DFT results

- AB-type thermal ALD of Ru on Ru(10-15) (A = RuCp2, B = O3), doses: 10 Pa for 2 s then 100 Pa for 10 s, with 5 s purges: a mean-field microkinetic model on rev-vdW-DF2 (worse than guessing on published processes) (remark: this model missed its lab check; every site acts as a step edge in the model; the precursor already loosens a ligand as it lands; the model has no sink for the precursor's carbon, so any that stays limits growth; saturation is unsure, as dense layers rebuild the surface; no growth of Ru, with solid RuO2 favoured; that may be false, as this functional puts deposition too far uphill) net growth per cycle (GPC) of Ru at 100 °C 0.00 atoms/nm²